* Ta2Au3 (I4/mmm), +2% uniaxial strain along [100]: vdW-DF3-opt1 average DOS within approximately ±0.2 eV of the Fermi level 0.631 states/eV per atom